First-principles data

r2SCAN meta-GGA predicts that the (110) surface of Sr3PbTe4 [P4/mmm] (16.4 Å film) has an electron affinity χ of 3.0 eV.